First-principles data

Q: What does r2SCAN+rVV10 give for the reaction Ru(tmm)(CO)3 → C7H5O3Ru* + H* (by C-H scission; Ru(tmm)(CO)3 = tricarbonyl(trimethylenemethane)ruthenium) on clean (110) surface of copper (surface cell area 1.08 nm²) (remark: not checked against measurements)?
A: The reaction energy from the separated reactants to the adsorbed products is -2.16 eV.

Task: estimate the r2SCAN+rVV10 result for the reaction C2H6ClOSi* + H* → C2H7ClOSi at a full inhibitor layer of dichlorodimethylsilane (bound by SiMe2Cl2 + H* → SiC2H6Cl* + HCl; 3.3 per nm²) on amorphous HfO2 with 6.7 OH per nm² (1.19 nm² cell) (remark: this method missed its lab check on layers' densities and losses; one patch of a glass that a learned potential made).
Answer: energy of reaction to the adsorbed products 0.63 eV, ΔE_rxn to the separated products 1.57 eV and byproduct desorption energy, E_des 0.93 eV

Q: What does r2SCAN+rVV10 give for the reaction BuSH → SBu* + H* (by S-H scission; BuSH = butanethiol) on bare NiAl(110) (0.92 nm² cell) (remark: not checked against measurements)?
A: The adsorbed-product state energy with respect to the isolated reactants (with annealing of the surface) is -2.02 eV.

Task: estimate the r2SCAN+rVV10 result for the reaction Ru(dmbd)(CO)3 → Ru(dmbd)(CO)2* + CO* (Ru(dmbd)(CO)3 = tricarbonyl(2,3-dimethylbutadiene)ruthenium) on Ru(0001) with 1 ML of H in fcc hollow sites (surface cell area 1.01 nm²) (remark: not checked against measurements).
Answer: reaction energy from the separated reactants to the adsorbed products -0.42 eV

Task: estimate the HSE06-D3(BJ)//r2SCAN+rVV10 result for the reaction O-H* + MoCl5 → O-MoCl4* + HCl at a full inhibitor layer of benzoic acid (bound by PhCOOH + OH* → C7H5O2* + H2O; 4.5 per nm²), less one molecule per cell, on non-crystalline Al2O3 with 7.2 surface OH groups per square nanometer (surface cell area 1.11 nm²) (remark: not checked against measurements; one patch of a glass that a learned potential made; other bonds change too; the slab has a lower form).
Answer: reaction energy from the separated reactants to the adsorbed products -1.27 eV and ΔE, separated reactants → separated products -1.20 eV

Q: What does RPBE//r2SCAN+rVV10 give for the reaction C6H6N* + H2O → aniline + OH* at a full inhibitor layer of aniline (bound by aniline → C6H6N* + H*; 4.5 per nm²) on bare C54-TiSi2(001) (1.57 nm² cell) (remark: r2SCAN+rVV10 missed its lab check on layers' densities and losses; the slab has a lower form)?
A: The reaction energy from the separated reactants to the adsorbed products is -0.01 eV, the ΔE, separated reactants → separated products is -0.55 eV and the byproduct desorption energy, E_des is -0.54 eV.

Task: estimate the r2SCAN+rVV10 result for the reaction O-H* + Hf(NMe2)4 → O-Hf(NMe2)3* + HNMe2 (Hf(NMe2)4 = tetrakis(dimethylamido)hafnium) at a full inhibitor layer of pyridine (bound by pyridine → C5H4N* + H*; 2.0 per nm²), less one molecule per cell, on amorphous MoO3 with 4.1 OH per nm² (a model of molybdenum's native oxide) (1.46 nm² cell) (remark: not checked against measurements; one patch of a glass that a learned potential made).
Answer: reaction energy from the separated reactants to the adsorbed products -2.20 eV

Q: What does rev-vdW-DF2//r2SCAN+rVV10 give for the reaction C4H12NOSi* + H* → C4H13NOSi at a full inhibitor layer of bis(dimethylamino)dimethylsilane (bound by SiMe2(NMe2)2 + H* → SiC4H12N* + C2H7N; 2.8 per nm²) on wurtzite CoO(0001) with 5.7 bridging OH per nm² (a model of native cobalt oxide) (surface cell area 1.40 nm²) (remark: r2SCAN+rVV10 missed its lab check on layers' densities and losses; this method nearly closes the oxide's gap)?
A: The energy of reaction to the adsorbed products is 1.08 eV, the ΔE_rxn to the separated products is 1.74 eV and the byproduct desorption energy, E_des is 0.66 eV.